Calculated properties

r²SCAN predicts that K3EuSi2O7 in P63/mmc has an E_f of -2.78 eV/atom.